We ran rev-vdW-DF2 on Rh(100) with adsorbed CHCCHCH(O)CC and found that its net Bader charge on the adsorbate is -1.18 e, its work function change on adsorption (one adsorbate per 1.16 nm²) is -0.54 eV and its highest harmonic wavenumber of the adsorbate is 3031 cm-1.

We ran r²SCAN+rVV10 on CH<sub>4</sub>/InAs(110), clean surface (not dissociated, surface concentration 0.64E14 cm-2) and found that its net Bader charge on the adsorbate is -0.02 e and its vacuum level shift on adsorption is -0.11 eV.

When SiH3CH3 adsorbed on Si-terminated tetragonal MoSi2(112) precovered with 4.0 PF3 per nm² (1.24 nm² cell) is calculated with rev-vdW-DF2 (remark: the surface itself rearranges; the layer rearranges into a lower form than its reference; the layer has a lower arrangement that the search missed; the search may have missed a lower arrangement of the layer), the net Bader charge on the adsorbate is 0.10 e, the work function change on adsorption is -0.48 eV and the highest harmonic wavenumber of the adsorbate is 3041 cm-1.

When GaEt3/Ni(111) (clean surface) (not dissociated, surface concentration 1.20E14 cm-2) is calculated with r²SCAN+rVV10 (remark: at best metastable, as a reacted form is lower in r2SCAN+rVV10), the net Bader charge on the adsorbate is -0.16 e, the work function change on adsorption is -0.80 eV and the magnitude of the adsorbate's Hirshfeld spin moment is 0.04 μB.

We ran rev-vdW-DF2 on Pt(111) with adsorbed CCHCHCHO and found that its net Bader charge on the adsorbate is -0.35 e, its work function change on adsorption (one adsorbate per 1.29 nm²) is -0.58 eV and its highest harmonic wavenumber of the adsorbate is 3024 cm-1.

We ran r²SCAN+rVV10 on the WF<sub>6</sub>/amorphous HfO<sub>2</sub> adsorption system with a bare substrate (not dissociated, surface concentration 0.84E14 cm-2) (remark: one small patch, and a learned potential made the glass; at best metastable, as a reacted form is lower in r2SCAN+rVV10; a bond of the surface opens) and found that its net Bader charge on the adsorbate is -0.60 e and its vacuum level shift on adsorption is 0.74 eV.

When COOH on Ru(10-15) precovered with C(CH2)3 (trimethylenemethane) at 2.2 per nm² (1.35 nm² cell, tmm: trimethylenemethane) is calculated with rev-vdW-DF2 (remark: the layer rearranges into a lower form than its reference; the search may have missed a lower arrangement of the layer), the net Bader charge on the adsorbate is -0.50 e, the work function change on adsorption is -0.12 eV and the highest harmonic wavenumber of the adsorbate is 3476 cm-1.

When CH<sub>3</sub> on CH<sub>3</sub>O-covered, Al-terminated Al<sub>3</sub>Ta(110) (CH<sub>3</sub>O coverage 8.6 nm⁻²) (supercell area of 1.4 nm²) is calculated with rev-vdW-DF2 (remark: the surface itself rearranges; the layer rearranges into a higher form than its reference, and a lower one may exist; the layer has a lower arrangement that the search missed), the net Bader charge on the adsorbate is -0.76 e, the work function change on adsorption is -0.20 eV and the highest harmonic wavenumber of the adsorbate is 3029 cm-1.

When HCOOH on Mo(110) in the presence of preadsorbed Cp (2.3 × 10¹⁴ cm⁻²) (supercell area of 1.75 nm²) is calculated with rev-vdW-DF2, the net Bader charge on the adsorbate is -1.06 e and the work function change on adsorption is 0.05 eV.

When adsorbed SiHCl<sub>3</sub> on Me-amd-precovered (1.9 nm⁻²) Ni/Si-terminated NiSi(111) (1.54 nm² cell, Me-amd: N,N'-dimethylacetamidinate) is calculated with rev-vdW-DF2, the net Bader charge on the adsorbate is -0.06 e, the work function change on adsorption is 0.29 eV and the highest harmonic wavenumber of the adsorbate is 2189 cm-1.

We ran rev-vdW-DF2 on SiH<sub>3</sub>Cl on PF<sub>3</sub>-covered, Si-terminated CoSi<sub>2</sub>(111) (PF<sub>3</sub> coverage 1.8 nm⁻²) (supercell area of 1.12 nm²) and found that its net Bader charge on the adsorbate is -0.01 e, its work function change on adsorption is -0.16 eV and its highest harmonic wavenumber of the adsorbate is 2194 cm-1.

When atomic H adsorbed on Si-terminated tetragonal WSi2(112) precovered with 14.5 O per nm² (1.24 nm² cell) is calculated with rev-vdW-DF2 (remark: the surface itself rearranges; the layer rearranges into a lower form than its reference; may include a further rebuilding of the surface), the net Bader charge on the adsorbate is -0.31 e, the work function change on adsorption is -0.01 eV and the highest harmonic wavenumber of the adsorbate is 1845 cm-1.

We ran rev-vdW-DF2 on Al(C2H5)3 adsorbed on Al/Sc-terminated Al3Sc(111) precovered with 3.4 N(CH3)2 per nm² (1.16 nm² cell) and found that its net Bader charge on the adsorbate is -0.02 e, its work function change on adsorption is 0.08 eV and its highest harmonic wavenumber of the adsorbate is 2979 cm-1.

We ran r²SCAN+rVV10 on EtOH adsorbed on Si(100)-(2×1), with one Br on each dimer atom (coverage 0.85 per nm², intact) and found that its net Bader charge on the adsorbate is -0.01 e and its vacuum level shift on adsorption is -0.02 eV.

When CHCHCCHCH(ads) on NiAl(100) with Al termination is calculated with rev-vdW-DF2, the net Bader charge on the adsorbate is -3.14 e, the work function change on adsorption (one adsorbate per 1.0 nm²) is -0.43 eV and the highest harmonic wavenumber of the adsorbate is 2978 cm-1.

We ran rev-vdW-DF2 on SiH<sub>2</sub>Cl adsorbed on Si-terminated NbSi<sub>2</sub>(10-12) precovered with 9.1 Cl per nm² (supercell area of 1.53 nm²) (remark: the surface itself rearranges; the layer rearranges into a higher form than its reference, and a lower one may exist; an adsorbed state may be short-lived; the layer has a lower arrangement that the search missed; the search may have missed a lower arrangement of the layer; may include a further rebuilding of the surface) and found that its net Bader charge on the adsorbate is 0.04 e, its work function change on adsorption is 0.08 eV and its highest harmonic wavenumber of the adsorbate is 2191 cm-1.

We ran r²SCAN+rVV10 on the TMGa precursor adsorbed on a bare (110)-oriented GaSb substrate (not dissociated, surface concentration 0.63E14 cm-2) (remark: at best metastable, as a reacted form is lower in r2SCAN+rVV10) and found that its net Bader charge on the adsorbate is -0.11 e and its vacuum level shift on adsorption is -0.04 eV.

When dicobalt hexacarbonyl tert-butylacetylene adsorbed on fluorinated rutile SnO2(110), with 4.7 terminal F and 4.7 bridging F per nm² (coverage 0.78 per nm², intact) is calculated with r²SCAN+rVV10 (remark: the gap nearly closes, so it's sensitive to the cell and method), the net Bader charge on the adsorbate is 0.83 e, the vacuum level shift on adsorption is -2.80 eV and the magnitude of the adsorbate's Hirshfeld spin moment is 0.83 μB.

When NiCp(NO) adsorbed on Ni-terminated δ-Ni2Si(100) (axes b < a < c) precovered with 13.4 Si per nm² (1.05 nm² cell) is calculated with rev-vdW-DF2 (remark: an adsorbed state may be short-lived), the net Bader charge on the adsorbate is -2.12 e, the work function change on adsorption is -0.56 eV and the highest harmonic wavenumber of the adsorbate is 3159 cm-1.

When iridium adatom on Si-terminated IrSi(011) (lattice axes b < a < c) bearing 15.3 preadsorbed Si atoms per square nanometre (supercell area of 1.57 nm²) is calculated with rev-vdW-DF2 (remark: the surface itself rearranges; an adsorbed state may be short-lived; the layer is metastable), the net Bader charge on the adsorbate is -1.60 e, the work function change on adsorption is 0.07 eV and the highest harmonic wavenumber of the adsorbate is 160 cm-1.

We ran r²SCAN+rVV10 on MoCl<sub>5</sub> adsorbed on α-cristobalite SiO<sub>2</sub>(101) with 4.9 F per nm² (not dissociated, surface concentration 0.61E14 cm-2) and found that its net Bader charge on the adsorbate is 0.03 e, its vacuum level shift on adsorption is -0.32 eV and its magnitude of the adsorbate's Hirshfeld spin moment is 0.99 μB.

When HCl adsorbed on Si-terminated NiSi2(111) precovered with 9.5 Cl per nm² (1.15 nm² cell) is calculated with rev-vdW-DF2 (remark: the surface itself rearranges), the net Bader charge on the adsorbate is -0.01 e, the work function change on adsorption is 0.29 eV and the highest harmonic wavenumber of the adsorbate is 2733 cm-1.

When SiMe3Cl adsorbed on Ge(111), with one Cl on each top Ge atom (not dissociated, surface concentration 0.80E14 cm-2) is calculated with r²SCAN+rVV10, the net Bader charge on the adsorbate is 0.01 e and the vacuum level shift on adsorption is -0.23 eV.

We ran r²SCAN+rVV10 on acetic acid adsorbed on bare α-Al2O3(1-102) (not dissociated, surface concentration 0.82E14 cm-2) (remark: at best metastable, as a reacted form is lower in r2SCAN+rVV10) and found that its net Bader charge on the adsorbate is -0.35 e and its vacuum level shift on adsorption is -0.21 eV.